Simulation summary

| formula | symmetry | functional | result |
|---|---|---|---|
| Zr$_{2}$Fe$_{3}$Si | P6$_{3}$/mmc | PBE | lattice constant a 4.982 Å; lattice constant c 8.041 Å |
| PbTiO$_{2}$Se | P4/mmm | LDA | volume 15.7 Å³ per atom |